First-principles data

DFT (r2SCAN) run on NH₄Na₂I₃ [Cm, No. 8] finished: electronic permittivity = 3.08
DFT (r2SCAN) run on Cs2CuScBr6 [Fm-3m] finished: electronic permittivity = 4.12, lowest optical vibration = 22 cm⁻¹, highest vibration at Γ, with the longitudinal shift = 260 cm⁻¹, frequency of Cu with the other atoms held = 48 cm⁻¹
DFT (r2SCAN) run on Nd₂Ti₃O₉ [Pnma, No. 62] finished: electronic permittivity = 5.67, lowest optical vibration = -168 cm⁻¹, highest vibration at Γ, with the longitudinal shift = 867 cm⁻¹, largest principal Born charge of Ti = 8.22 e, largest principal refractive index = 2.43
DFT (r2SCAN) run on Pb₂AlTaO₆ [Fm3̄m, No. 225] finished: electronic permittivity = 5.88, lowest optical vibration at Γ = 12 cm⁻¹, highest vibration at Γ, with the longitudinal shift = 832 cm⁻¹